Computed values

Q: What does LAK give for Y2MoWAs6 [Pm, no. 6] (remark: doubtful: it includes the strain energy of another functional's geometry)?
A: The alloy formation enthalpy from the P21/m parent compounds YWAs3 and YMoAs3 is 0.211 meV/atom.